DFT results

BaCaCdAs2 (100) [Cmc2_1], d_slab = 4.4 Å by HISS (remark: doubtful: it includes the strain energy of another functional's geometry) => γ_surf 0.73 J/m²
MgZr9In2 [P4/mmm], substitutional Al on the Mg site, 1 in every 4 substituted by HSE06 => substitution energy E_sub -1.60 eV
InCdBr3 [Pnma], (001) surface, 15.1 Å film by HSE06 => electron affinity 3.39 eV
La2WN4 [Fddd], (010) surface, 8.0 Å film by HISS => electron affinity 2.96 eV